| formula | case | functional | remark | Ru-H bond length (min) [angstrom] | distance from Ru to its farthest bonded H neighbor [angstrom] | shortest Ru–Ru bond length [angstrom] | maximum Ru–Ru bond length [angstrom] | Ru(surface)-Si(adsorbate) bond distance [angstrom] |
|---|---|---|---|---|---|---|---|---|
| 1 ML H(fcc)/Ru(0001) | surface Ru atom (bonded to 3 H and 9 Ru, and to Si of the adsorbate; 0.3 Å above the adsorbate-free surface's top heavy atom; one of 2 alike) beside reacted SiH2(NEt2)2 (turned into C8H23N2Si (with H from the slab, on Ru)), coverage 0.63 per nm² | r2SCAN+rVV10 | other products may be lower | 1.68 | 1.88 | 2.70 | 2.86 | 2.34 |